{"compound": "tetragonal Ba2MnVO6", "space_group": "No. 139", "method": "r²SCAN+U", "theoretical density [g/cm3]": 6.26, "formation energy ΔEcp relative to the most competing phases [meV atom⁻¹]": 129}
{"compound": "MnCoAs", "space_group": "P-62m", "method": "PBE", "volume per atom [A^3/atom]": 12.8}